Computed values

crystal & case & method & remark & dissociation energy at 0 K [eV] \\
\hline
gas-phase dissociation Me-amd⁻ → CH3NC(CH3)N⁻ + CH3 & parent molecule: the neutral radical of the N,N'-dimethylacetamidinato ligand & ωB97M-V//ωB97X-D3(BJ) & not checked against measurements & 3.08 \\
the gas-phase dissociation Pt(O2CH)⁻ (rearranged) → Pt⁻ + O2CH & - & ωB97M-V//ωB97X-D3(BJ) & not checked against measurements & 3.46 \\
gas-phase dissociation Mo(CO)4(CNMe)⁻ → Mo(CO)4 + CNMe⁻ (as loosely held pieces) & CNMe: methyl isocyanide & ωB97M-V//ωB97X-D3(BJ) & not checked against measurements & 3.20 \\
the gas-phase dissociation CaCl⁺ → Ca⁺ + Cl & - & ωB97M-V//ωB97X-D3(BJ) & not checked against measurements & 4.32 \\
F atom loss from gas-phase TiF$_{2}$(OH)$_{2}$⁻ to give TiF(OH)$_{2}$⁻ & - & ωB97M-V//ωB97X-D3(BJ) & not checked against measurements & 6.24 \\
gas-phase dissociation Hf(NMe2)2(OH)⁻ → Hf(NMe2)2⁻ + OH & - & ωB97M-V//ωB97X-D3(BJ) & not checked against measurements & 5.70 \\
gas-phase dissociation GaMe2F⁺ → GaMeF + CH3⁺ & - & ωB97M-V//ωB97X-D3(BJ) & not checked against measurements & 3.36 \\
loss of I⁻ from gaseous NiI$_{2}$⁻ to give NiI & - & ωB97M-V//ωB97X-D3(BJ) & not checked against measurements & 2.74 \\
the gas-phase dissociation SnCl2(NEtMe)⁻ → SnCl(NEtMe) + Cl⁻ & - & ωB97M-V//ωB97X-D3(BJ) & not checked against measurements & 1.76 \\
gas-phase dissociation TaCl4(acac)⁺ → TaCl3(acac) + Cl⁺ & acac: acetylacetonato & ωB97M-V//ωB97X-D3(BJ) & not checked against measurements & 7.91 \\
gas-phase dissociation PhCF3⁺ → C7H5F2 (SMILES F[C](F)c1ccccc1) + F⁺ & parent molecule: trifluoromethylbenzene & ωB97M-V//ωB97X-D3(BJ) & not checked against measurements & 13.00 \\
dissociation of SbO(OH)⁺ into SbO and OH⁺ in the gas phase & - & ωB97M-V//ωB97X-D3(BJ) & not checked against measurements & 6.94 \\
gas-phase dissociation InMe(NEtMe)⁺ → InMe + NEtMe⁺ (rearranged) & - & ωB97M-V//ωB97X-D3(BJ) & not checked against measurements & 0.34 \\
loss of Cl⁻ from gaseous VCl$_{4}$⁻ to give VCl$_{3}$ & - & ωB97M-V//ωB97X-D3(BJ) & not checked against measurements; unsure, as CCSD(T) disagrees & 3.53 \\
the gas-phase dissociation Zr(NEtMe)⁻ → Zr + NEtMe⁻ & - & ωB97M-V//ωB97X-D3(BJ) & not checked against measurements; an atom's spin-orbit lowering may be too small & 3.25 \\
gas-phase dissociation SnMe3(NMe2)⁻ → SnMe3 + NMe2⁻ & - & ωB97M-V//ωB97X-D3(BJ) & not checked against measurements; the ion is at best metastable & 1.76 \\